Simulation summary

a-In–Ga–Zn–O with cation ratio In:Ga:Zn = 1:1:4, Zn atom (neighbours O at 1.92, 1.93, 1.99 and 2.11 Å; nearest metal Zn at 2.91 Å; 2.34 Å from the defect) at interstitial H (charge +1; as a hydroxyl; nearest metals Zn at 2.3 Å, Ga at 2.6 Å, Ga at 2.7 Å, In at 2.9 Å and Zn at 2.9 Å)
functional: HSE06 on r2SCAN geometries
remark: such values missed their lab check; a learned potential made the glass
⁶⁷Zn NQCC (C_Q): 24.5 MHz
asymmetry ηQ of the quadrupole coupling tensor: 0.56

As dangling bond (backed by one As, one Ga and one In) with added O near the interface of Al2O3 on As-terminated In0.5Ga0.5As(001), 0.9 Å into the In0.5Ga0.5As from interface 1, the upper As-terminated (001) face of In0.5Ga0.5As against Al2O3
functional: r2SCAN
remark: one site in one model; the carrier is trapped on other atoms nearby; the site was built around H, so may be tight; a lower structure may be missing; the passivant also bonds to other atoms; not checked against measurements
energy released on binding a free O atom, with the defect in charge state 0 both before and after: 4.66 eV

alpha-aluminum oxide, (Ca_Al–F_O) defect complex, charge +2, spin 1, about C1 symmetry, nucleus: F with 2 Al at 1.84 to 2.01 Å and 1 Ca at 2.10 Å, part of the defect, 5.7 Å from the atom with the most spin
functional: HSE06
Voronoi spin population of the atom: 0.000 electrons

bare (10-10)-oriented GaN surface, ordered monolayer of the phosphonic acid C6H2F5O3P (R-PO(OH)2 → RPO3H* + H*, R = pentafluorophenyl, H* on a surface anion), 3.04 molecules per nm², 1 per cell
functional: r2SCAN+rVV10 on rev-vdW-DF2 geometries
remark: this kind of calculation missed its lab check; such changes were mostly too negative; protons moved, so the layer isn't quite the equation's product
coating-induced work function change Δφ from the vacuum level shift under flat-band conditions: 2.06 eV

gas-phase reaction HfF(OMe)3 → Hf(OMe)3 + F
functional: a collision-limit estimate on ωB97M-V//PBE0-D3(BJ)
remark: not checked against measurements
upper-limit estimate of log10(k∞ / s⁻¹) at T = 200 °C: -55.3
upper-limit estimate of log10(k∞ / s⁻¹) at T = 300 °C: -42.5
upper-limit estimate of log10(k∞ / s⁻¹) at T = 400 °C: -33.5

diniobium nitride [P-31m], scandium diffusing by the vacancy mechanism, on Nb's site, paired with a vacancy of Nb, rich limits set by the pure elements or spontaneous vacancies, ignoring other compounds
functional: RPBE on r2SCAN geometries
remark: the same calculation in r2SCAN missed its lab check; diffusion in real samples may be far faster
activation energy of diffusion with equilibrium vacancies, Nb-rich: 5.70 eV
activation energy of diffusion with equilibrium vacancies, N-rich: 4.48 eV

calcium- and oxygen-doped cubic rocksalt Al0.75Sc0.25N (2.08% of cation sites and 2.08% of anion sites, respectively), stress-free, one quasi-random Al35Sc12CaN47O cell
functional: LDA
remark: the same calculation in r2SCAN+rVV10 missed its lab check
total energy relative to the wurtzite structure: 62.1 meV per formula unit

layered hexagonal (held flat) ZnO with Ca on 41.7% of the cation sites, stress-free, one quasi-random Zn28Ca20O48 cell
functional: PBEsol
remark: not checked against measurements
total energy relative to the wurtzite structure: 32.5 meV per formula unit

amorphous indium-zinc oxide (5:1 In:Zn), In atom (bonded to 6 O; 2.99 Å from the defect) at interstitial H (charge -1; as a hydroxyl; nearest metals Zn at 2.5 Å, In at 2.6 Å, In at 2.9 Å, In at 2.9 Å and In at 3.0 Å)
functional: LAK on r2SCAN geometries
remark: such values missed their lab check, which had only other elements; a learned potential made the glass; it may ionize in a larger cell; metals trap two of the electrons, and in HSE06 such forms are almost never as stable as charge +1
¹¹⁵In C_Q: -232 MHz

substrate-free Hf0.5Zr0.5O2 film with a thickness of 8 cation layers, cut parallel to the (011) plane of the polar Pca21 crystal, polar axis c, Hf and Zr in alternate planes, with 1 × (O²⁻ added on the positive face and O²⁻ taken off on the negative face) per 37 Å² cell
functional: one-shot HSE06 on r2SCAN+rVV10 orbitals and geometries
remark: not checked against measurements; the bare film is only metastable; it may have no barrier to the lower form; only metastable
change in ionization potential relative to the bare film (from the bulk VBM, averaged over both surfaces): 0.25 eV

amorphous gallium-zinc oxide (2:1 Ga:Zn), O atom (bonded to 2 Ga and 1 Zn; 3.92 Å from the defect) at interstitial H (charge +1; as a hydroxyl; nearest metals Zn at 2.4 Å, Zn at 2.5 Å, Ga at 2.6 Å, Zn at 2.7 Å and Ga at 3.0 Å)
functional: r2SCAN
remark: not checked against measurements; a learned potential made the glass; includes a lasting rearrangement of the glass; without the cell's charged background, about 0.2 eV higher per unit of positive charge; with the core hole its sign may differ
ΔEB(O 1s, initial state) with respect to the pristine-film O average: 0.38 eV
initial-state chemical shift of the O 1s XPS binding energy from the same atom's defect-free value: 0.10 eV

borosilicate glass with an atomic ratio B:Si = 4:15 (modeled as Si30B8O72), reaction B-O + HCl → B-Cl + H-O of one molecule with one B-O bond, at one 1.36 Å bond picked as typical, with the attacked B bonded to 3 O, and the leaving O to 1 B and 1 Si at an angle of 143° to the bond
functional: transition-state theory on r2SCAN+rVV10
remark: not checked against measurements; the glass is a bond-switching model; may be several orders of magnitude too high; the highest of 2 saddles; no tunnelling or back reaction
log10 of the rate constant in s⁻¹ from the pre-reaction complex at 25 °C: -5.0
base-10 logarithm of the per-bond reaction rate in s⁻¹ under equilibrium with the gas phase (p = 1 bar, T = 25 °C): -10.9

vapor-phase oxidative addition (OA) step RhH(PF3)3 + Si2H6 → RhH(SiH3)2(PF3)3
functional: ωB97X-D3(BJ)
net atomic charge of Rh in the product from Hirshfeld population analysis: 0.01 e

hydroxylated monoclinic HfO2(-111), with 2.3 terminal OH and 2.3 bridging OH per nm², reaction O-H* + SiH3Cl → O-SiH3* + HCl (first ligand exchange), 1.31 nm² cell
functional: r2SCAN+rVV10
remark: other bonds change too
highest occupied orbital energy E_HOMO of the reacted slab (vacuum level at zero, any gaseous product desorbed): -6.84 eV
E_LUMO − E_vac of the slab after reaction, with any gaseous byproduct removed: -2.14 eV
outward dipole of the supercell after the reaction and removal of any gaseous by-product, minus that of the pre-reaction surface: 0.10 e Å

adsorbed Ti(C6H6)2 on the silicon-terminated (111) surface of C54-phase TiSi2 already bearing 5.5 iodine adatoms per square nanometer, 1.82 nm² cell
functional: optB88-vdW//rev-vdW-DF2
remark: the same calculation in rev-vdW-DF2 missed its lab check on clean surfaces
adsorption energy, with more negative values meaning stronger binding: -1.42 eV

shorted FeCAP made of (001)-oriented Pca21 Hf0.5Zr0.5O2 and (111)-oriented, titanium-terminated TiN electrodes, 8 cation planes thick, ordered alloy, rock-salt TiN strained to fit the film, abrupt single-domain model, polarization counted from cubic fluorite, with 1/2 O removed and 1/2 N added for each outermost cation at its top interface, polarized away from the top interface, at the interface that the polarization points away from
functional: r2SCAN+rVV10
remark: not checked against measurements; the film became distorted at an interface
surface density of contacts between the film's N and the electrode's Ti: 11.4 per nm²
closest N(film)···Ti(electrode) contact: 2.02 Å
mean separation of film N and electrode Ti atoms in contact across the interface: 2.11 Å
surface density of contacts between the film's O and the electrode's Ti: 11.4 per nm²
closest O(film)···Ti(electrode) contact: 2.06 Å
mean separation of film O and electrode Ti atoms in contact across the interface: 2.13 Å

clean Cu(111), Cl atom (bonded to 2 Al) of intact adsorbed Al2Cl6, coverage 1.14 per nm²
functional: r2SCAN ΔSCF on r2SCAN+rVV10 geometries
remark: not checked against measurements; partly dissociated, with a bond stretched by over 18%; at best metastable, as a reacted form is lower
Cl 2p3/2 BE shift from Cl with 2 bonded Al neighbors in Al2Cl6 vapor (WF of the adsorbate-free surface added): -2.58 eV
Cl 2p3/2 binding-energy shift excluding final-state relaxation, with the pre-adsorption surface work function added (reference: Cl bonded to 2 Al in gas-phase Al2Cl6): -0.70 eV
final-state (FS) term of the Cl 2p3/2 CLS (ref. Cl bound to 2 Al in Al2Cl6 gas, adsorbate-free surface WF added): -1.88 eV

amorphous W48Si12C40, melt-quenched, atoms at rest
functional: r2SCAN + Kubo-Greenwood on PBEsol geometries
remark: this method missed its lab check on glasses; some light atoms bonded to each other; a learned potential made the glass
resistivity at 0 K: 183 μΩ·cm

In–N bond cleavage in In(OH)2(H2O)-NHIn(OH)2(H2O) (a cluster model of InN) by HCl in aqueous solution, 3 further explicit waters, etchant at 1 mol/L, its parts already together, a path on which the metal first binds the new group
functional: ωB97M-V/SMD//B3LYP-D4
remark: this method missed its lab check; the change with temperature is unreliable; the metal has fewer neighbors than in many solids, so may react far more easily than its film; the metal may hold too few waters; ωB97M-V's barriers on metals are below measured ones; forms with a further bridge, which can be much lower, were left out
overall free-energy barrier ΔG‡ (80 °C, largest climb from the reactants or any earlier minimum): 61.9 kJ/mol
log10 of the Eyring rate constant per bond (s⁻¹) at 80 °C and 1 M preassociated etchant: 3.7

one Mg atom on substrate-free monolayer 1H-MoSe2 with a Mo-centred vacancy including three of its first-shell Se atoms (cut from the top face), where it lands from above, in a periodic sheet of 77 atoms
functional: r2SCAN+rVV10
highest occupied level relative to vacuum on the atom side: -5.38 eV
energy of the lowest unoccupied state referenced to the atom-side vacuum level: -4.78 eV

cubic yttria [Ia-3], (Ge_Y–O_i) defect complex, charge +2, spin 1/2, on the Y site with 6 O at a mean 2.28 Å, about C1 symmetry, nucleus: O with 3 Y at 2.26 to 2.35 Å and 1 O at 2.58 Å, with the most spin
functional: PBEsol on HSE06 geometries
¹⁷O isotropic hyperfine coupling constant: -21.5 MHz
uniaxial hyperfine constant b of the oxygen-17 nucleus (A∥ = a + 2b): -86.2 MHz
¹⁷O CQ: -9.66 MHz
Voronoi spin population of the atom: 0.591 electrons

a-In–Ga–Zn–O with cation ratio In:Ga:Zn = 3:2:1, In atom (bonded to 6 O; to 5 O without the defect; 2.92 Å from the defect) at an O vacancy holding two H (charge +2; as one H on metal and a hydroxyl; the missing O was bonded to 2 In, 1 Ga and 1 Zn; nearest metals Zn at 1.8 Å, Ga at 1.9 Å, In at 2.8 Å, In at 2.8 Å and In at 3.2 Å)
functional: HSE06 on r2SCAN geometries
remark: such values missed their lab check, which had only other elements; a learned potential made the glass
¹¹⁵In C_Q: 188 MHz

Si(100)-(2×1), with one Br on each dimer atom, Cl atom (in CH3AlCl; bonded to Al) of reacted AlMe2Cl (split into CH3AlBrCl (with Br from the slab, with no bond to the surface) and CH3 (on Si)), coverage 0.85 per nm²
functional: r2SCAN ΔSCF on r2SCAN+rVV10 geometries
remark: not checked against measurements; other products may be lower
Cl 2p3/2 BE shift from gas-phase Al(CH3)2Cl Cl bonded to Al: -1.35 eV
initial-state part of the Cl 2p3/2 shift (relative to Cl bonded to Al in gaseous AlMe2Cl): 0.03 eV
final-state (screening) part of the Cl 2p3/2 shift (relative to Cl bonded to Al in gaseous AlMe2Cl): -1.38 eV

α-cristobalite SiO2(101) with 4.9 single silanols per nm², O atom (in C3H9O4Si; bonded to 2 O) of the adsorbed product of the step O-SiHMe(OEt)* + O3 → O-SiMe(OEt)(OOOH)* (earlier: SiHMe(OEt)2 binds at O-H and loses OEt as EtOH), coverage 0.61 per nm²
functional: HSE06 ΔSCF on r2SCAN+rVV10 geometries
remark: not checked against measurements; the product may have lower forms; less sure, as electrons probably drifted into a level that the hole pulls down
O 1s binding energy shift referenced to O bonded to 2 O in the free O3 molecule: -6.19 eV

diamond (carbon), (B_C–Mg_C) defect complex, charge +1, spin 1, about C3v symmetry
functional: r2SCAN on HSE06 geometries
total boron spin population: 0.00 electrons
total carbon spin population: 1.89 electrons
total magnesium spin population: 0.11 electrons

adsorbate-free InAs(001)-β2(2×4), reaction Ga(CH3)3(g) → Ga(CH3)2* + CH3* (dissociative adsorption; Ga(CH3)2 goes to the As atom and CH3 to the In atom) at a threefold atom at the trench's edge and the dimer atom that it bears (bare In and bare As), 2.96 nm² cell
functional: r2SCAN+rVV10
d(Ga-As) of the new bond, product: 2.48 Å
d(C-In) of the new bond, product: 2.17 Å

S substituting for Ru at the coincidence interface of RuAl(110) with O-terminated α-quartz SiO2(0001), one solute atom per 1.26 nm², matched at 10:6 surface cells, rotated by 0°, SiO2 strained by 1.1% and -1%
functional: RPBE
remark: not checked against measurements; an idealized interface, with no sites tried inside the SiO2; the partner has distorted; the host has moments that may be an artifact; the interface was relaxed in a higher electronic state
lowest segregation energy, referenced to a substitutional site in bulk RuAl (negative values favour segregation): -3.54 eV

CH2C(O)O* → CHC(O)O* + H* on Pt(111)
functional: rev-vdW-DF2
remark: this method missed its lab check
forward activation barrier from the adsorbed reactant: 0.61 eV

clean W(110), band of the twist of CH2 bonded to C and S (mixed with the rock of CH3 bonded to C; one mode per cell) at the reacting site after the step EtSH → SEt* + H* (EtSH dissociates at a bond to H), 1.1 nm² cell
functional: rev-vdW-DF2
remark: such values missed their lab check in r2SCAN+rVV10; the product may have lower forms
harmonic vibrational frequency: 971 cm-1

dissociation step *RuCl2(CO) → *RuCl2 + *CO on the (110) facet of RuAl terminated by both Al and Ru
functional: harmonic transition-state theory on rev-vdW-DF2
remark: this method missed its lab check on barriers; the saddle has no imaginary mode on a rigid slab; the saddle is mainly another motion than the bond's breaking
log10 of the forward rate constant in s⁻¹ at 200 °C: 9.2
log10 of the forward rate constant in s⁻¹ at 300 °C: 9.8
log10 of the forward rate constant in s⁻¹ at 400 °C: 10.3
log10 of the reverse reaction rate per site in s⁻¹ at unit coverages and 300 °C: 7.2

InGaZnO4 in a low-density amorphous state at 5.24 g/cm³, O atom (neighbours Ga at 1.83 Å (which has 4 O), Zn at 1.92 Å (3 O), Zn at 2.04 Å (4 O)), defect-free, quenched sample 6, 1 eV broadening, energy scale calibrated to ZnO's measured peak
functional: LAK with a full core hole on r2SCAN geometries
remark: such values missed their lab check; a learned potential made the glass
O K-edge XANES onset energy at σ = 0.25 Mb: 531.85 eV
O K-edge XAS centroid (528–548 eV): 538.65 eV
O K-edge XAS peak position (1st of 2 peaks): 533.7 eV
O K-edge absorption peak energy (2nd of 2 peaks): 542.3 eV

hydrolytic cleavage of the silicon–oxygen bond of the SiO2 model compound Si(OH)2F-OSiH3 by H2O in an aqueous medium, 4 further explicit waters, in pure water, associative path
functional: PBE0-D3(BJ)/SMD//B3LYP-D4
remark: this method missed its lab check
overall free-energy barrier ΔG‡ (25 °C, largest climb from the reactants or any earlier minimum): 56.4 kJ/mol
log10(k_Eyring/s⁻¹) per bond at 25 °C in pure water: 2.9